Computed values

* In- and Nb-codoped o-ZrO2 (Pca2₁), In at 6.25% and Nb at 6.25% of the cation sublattice, zero stress, single Zr28In2Nb2O64 SQS, homogeneous polarization switching via Pbcm, O ions crossing the cation planes: r2SCAN+rVV10 (remark: this method missed its lab check; real films switch at far lower fields) ideal coercive field from the steepest point of the switching energy profile, forward 13.4 MV/cm, intrinsic coercive field from the maximum slope of the switching path, backward 13.2 MV/cm
* wurtzite-structure GaN alloyed with Sc at 50% cation-site occupancy, Sc atoms filling entire columns along c, no applied stress, Ga24Sc24N48 supercell, polarization reversed uniformly by way of the layered hexagonal phase: DFT (r2SCAN) (remark: the same calculation in r2SCAN+rVV10 missed its lab check; real films switch at far lower fields) ideal coercive field from the steepest point of the switching energy profile, forward 11.9 MV/cm, intrinsic coercive field from the maximum slope of the switching path, backward 12.0 MV/cm
* Sm-doped polar orthorhombic HfO2 (Pca2₁) with Sm on 12.5% of cation sites and charge-compensating vacancies on 3.12% of O sites, zero stress, single Hf28Sm4O62 SQS, homogeneous polarization switching via Pbcm, O ions crossing the cation planes: DFT (LDA) (remark: the same calculation in r2SCAN+rVV10 missed its lab check; real films switch at far lower fields) ideal coercive field from the steepest point of the switching energy profile, forward 21.8 MV/cm, intrinsic coercive field from the maximum slope of the switching path, backward 30.5 MV/cm
* wurtzite GaN with Gd on 16.7% of the cation sites, (0001) film at 0% biaxial strain, one quasi-random Ga40Gd8N48 cell, uniform polarization reversal through the layered hexagonal structure: r2SCAN+rVV10 (remark: this method missed its lab check; real films switch at far lower fields) ideal coercive field from the steepest point of the switching energy profile, forward 37.9 MV/cm, intrinsic coercive field from the maximum slope of the switching path, backward 37.7 MV/cm